Calculated properties

At the DFT-r2SCAN level, trigonal BiMgSrH (space group P-3m1, trigonal) shows a volume per atom of 25.6 Å^3/atom.
At the DFT-r2SCAN level, oxide argyrodite Li6O5PBr shows a volume per atom of 10.9 Å^3/atom.
According to DFT-PBE, trigonal MgSb2O6 (space group P-31m, trigonal) has a magnetic moment of 0.00 μ_B/atom.
According to DFT-r2SCAN, tetragonal Ta2SrO6 (space group P4/mmm, tetragonal) has a ΔE_f of -3.27 eV per atom.
At the DFT-r2SCAN level, Rb2SiO3 (space group Cmcm) shows a calculated band-gap energy of 4.16 eV.
According to DFT-r2SCAN, SrPdGe2 (space group Cmcm) has a r2SCAN resistivity of a square wire of width 8 nm at room temperature of 31.4 μΩ cm.
According to DFT-r2SCAN, rhombohedral LaNaS2 (space group R-3m, rhombohedral) has a magnetic moment of 0.00 μ_B/atom.
At the DFT-PBEsol level, tetragonal ScLaGeH (space group I4/mmm, tetragonal) shows a volume per atom of 19.1 Å^3/atom.